Simulation summary

We ran MACE-MPA-0 (machine-learned potential) on the (001) surface of rock-salt AgCl (Fm-3m) (16.3 Å film) and found that its γ_surf is 0.14 J/m2.
We ran DFT-LDA on the (001) Pt3Ag2 surface (I4/mmm) (10.1 Å film) (remark: doubtful: it includes the strain energy of another functional's geometry) and found that its γ_surf is 1.37 J/m2.